Calculated properties

Within LDA (VWN), Zn2IrSr (space group #160) is found to have a density of electronic states g(E) within roughly 0.2 eV on either side of the Fermi level of 0.487 states/eV per atom and a mean Fermi speed of 4.316 10⁵ m/s.
Within LDA, Mn2P (space group I4/mcm) is found to have a density of electronic states g(E) within roughly 0.2 eV on either side of the Fermi level of 1.162 states/eV per atom.
Zn4Au (space group #139) was studied in r2SCAN, where its density of electronic states g(E) within roughly 0.2 eV on either side of the Fermi level equals 0.231 states/eV per atom.
Within PBEsol, Ga2Ni3Mn (space group #164) ((0001) in-plane biaxial strain of -0.75%) is found to have a density of electronic states g(E) within roughly 0.2 eV on either side of the Fermi level of 0.585 states/eV per atom, a spin polarisation in the vicinity of the Fermi level of -25.54 %, a max. atomic spin moment ms of 3.238 μB, a strain energy of 1.584 meV/atom and a mean in-plane stress (negative in compression) of -2.929 GPa.
Within BLYP, RuGe2 (space group C2/m) (-0.5% uniaxial strain along [100]) is found to have a density of electronic states g(E) within roughly 0.2 eV on either side of the Fermi level of 0.357 states/eV per atom, a strain energy of 0.330 meV/atom and an applied uniaxial stress (σ > 0 for tension) of -0.969 GPa.
Ti2Co (space group I4/mcm) was studied in PBEsol, where its density of electronic states g(E) within roughly 0.2 eV on either side of the Fermi level equals 1.360 states/eV per atom.
WV4Zr (space group #216) was studied in LAK, where its density of electronic states g(E) within roughly 0.2 eV on either side of the Fermi level equals 1.550 states/eV per atom.
Within MS-PBEl, CaMgSb (space group I4/mmm) is found to have a density of electronic states g(E) within roughly 0.2 eV on either side of the Fermi level of 0.219 states/eV per atom.
Within LDA, Ga3RuCaLi (space group #160) (+1.5% biaxial (0001) strain at constant perpendicular cell length) is found to have a density of electronic states g(E) within roughly 0.2 eV on either side of the Fermi level of 0.645 states/eV per atom.
Within MVS, AuAgIr2Lu4C2 (space group #139) (shear strain of +3.38% between the [100] and [001] directions) is found to have a density of electronic states g(E) within roughly 0.2 eV on either side of the Fermi level of 0.239 states/eV per atom.
Within LDA, Ga2Al2N3As (space group P3m1) (+3% biaxial strain in the (0001) plane, other dimensions held) is found to have a density of electronic states g(E) within roughly 0.2 eV on either side of the Fermi level of 0.094 states/eV per atom.
Within optB88-vdW, Ta2Hf2CN3 (space group #156) is found to have a density of electronic states g(E) within roughly 0.2 eV on either side of the Fermi level of 0.385 states/eV per atom.
Al3CuNiZnY3 (space group #174) was studied in MS2, where its density of electronic states g(E) within roughly 0.2 eV on either side of the Fermi level equals 0.700 states/eV per atom.
Pd4ZrHf (space group #216) was studied in LDA, where its density of electronic states g(E) within roughly 0.2 eV on either side of the Fermi level equals 0.965 states/eV per atom.
L12 Al3Y was studied in LDA, where its density of electronic states g(E) within roughly 0.2 eV on either side of the Fermi level equals 0.293 states/eV per atom and its mean Fermi speed equals 8.323 10⁵ m/s.
AlZr2N (space group #166) was studied in r2SCAN+rVV10, where its density of electronic states g(E) within roughly 0.2 eV on either side of the Fermi level equals 0.353 states/eV per atom and its mean Fermi speed equals 5.016 10⁵ m/s.
TiAl2Si (space group Cmcm) was studied in PBEsol, where its density of electronic states g(E) within roughly 0.2 eV on either side of the Fermi level equals 0.321 states/eV per atom, its shear modulus (VRH average) equals 60.91 GPa, its E_Hill equals 155.9 GPa, its isotropic Poisson ratio (VRH) equals 0.280, its longitudinal sound speed in the polycrystalline material equals 7.499 km s⁻¹ and its transverse acoustic velocity vT in polycrystalline form equals 4.149 km s⁻¹.
Within vdW-DF-cx, GaCuAuLa (space group #160) is found to have a density of electronic states g(E) within roughly 0.2 eV on either side of the Fermi level of 0.636 states/eV per atom and a mean Fermi speed of 4.081 10⁵ m/s.
Within HSE06, GaNi2In (space group #123) is found to have a density of electronic states g(E) within roughly 0.2 eV on either side of the Fermi level of 0.298 states/eV per atom, a mean Fermi speed of 8.793 10⁵ m/s, a shear modulus (VRH average) of 54.81 GPa, an E_Hill of 146.1 GPa, an elastic stiffness coefficient c11 of 196.1 GPa and an elastic stiffness coefficient c12 of 127.3 GPa.
Within r2SCAN, NbNiCo4 (space group F-43m) (on the lattice of NbIrCo4) is found to have a density of electronic states g(E) within roughly 0.2 eV on either side of the Fermi level of 1.121 states/eV per atom, a spin polarisation in the vicinity of the Fermi level of -58.09 % and a max. atomic spin moment ms of 1.836 μB.
Within PBEsol, TaMo3 (space group Immm) (+1.5% shear strain between [010] and [001]) is found to have a density of electronic states g(E) within roughly 0.2 eV on either side of the Fermi level of 0.471 states/eV per atom, a mean Fermi speed of 7.425 10⁵ m/s, a strain energy of 1.649 meV/atom and a shearing stress of 2.252 GPa.
Within HSE12s, ZnCa2Sr (space group #123) is found to have a density of electronic states g(E) within roughly 0.2 eV on either side of the Fermi level of 0.781 states/eV per atom, a mean Fermi speed of 4.396 10⁵ m/s, a shear modulus (VRH average) of 11.71 GPa, an E_Hill of 29.15 GPa, an elastic stiffness coefficient c11 of 37.75 GPa and an elastic stiffness coefficient c12 of 6.93 GPa.
TiMo4 (space group R-3m) (on the lattice of CrMo4) was studied in WC, where its density of electronic states g(E) within roughly 0.2 eV on either side of the Fermi level equals 0.535 states/eV per atom.
Heusler Co2FeGe (space group #225) (under uniaxial strain of +2.4% in the [110] direction, other dimensions fixed) was studied in WC, where its density of electronic states g(E) within roughly 0.2 eV on either side of the Fermi level equals 1.102 states/eV per atom, its mean Fermi speed equals 2.128 10⁵ m/s, its spin polarisation in the vicinity of the Fermi level equals -64.85 % and its max. atomic spin moment ms equals 2.840 μB.
Au4SrP2 (space group #166) was studied in MS0, where its density of electronic states g(E) within roughly 0.2 eV on either side of the Fermi level equals 0.228 states/eV per atom.
AlTa2 (space group #194) was studied in PBEsol, where its density of electronic states g(E) within roughly 0.2 eV on either side of the Fermi level equals 0.645 states/eV per atom.
η-Sn4Au (space group #68) (+1.6% biaxial (010) strain at constant perpendicular cell length) was studied in r2SCAN-L, where its density of electronic states g(E) within roughly 0.2 eV on either side of the Fermi level equals 0.463 states/eV per atom.
Rh3BaB2 (space group #191) (+2% biaxial (0001) strain at constant perpendicular cell length) was studied in optB88-vdW, where its density of electronic states g(E) within roughly 0.2 eV on either side of the Fermi level equals 0.303 states/eV per atom, its strain energy equals 13.89 meV/atom and its mean in-plane stress (negative in compression) equals 7.566 GPa.
Nb3ZrC2P2 (space group #156) (same cell size and shape as TiNb3C2P2) was studied in r2SCAN+SOC, where its density of electronic states g(E) within roughly 0.2 eV on either side of the Fermi level equals 0.231 states/eV per atom.
HfTe2 (space group #186) ((0001) in-plane biaxial strain of +1%) was studied in r2SCAN+rVV10, where its density of electronic states g(E) within roughly 0.2 eV on either side of the Fermi level equals 0.165 states/eV per atom, its strain energy equals 1.512 meV/atom and its mean in-plane stress (negative in compression) equals 0.828 GPa.
Rh3V2 (space group #71) was studied in AM05, where its density of electronic states g(E) within roughly 0.2 eV on either side of the Fermi level equals 1.069 states/eV per atom.
Within r2SCAN+SOC, In2Ag2MgBa (space group #164) is found to have a density of electronic states g(E) within roughly 0.2 eV on either side of the Fermi level of 0.466 states/eV per atom.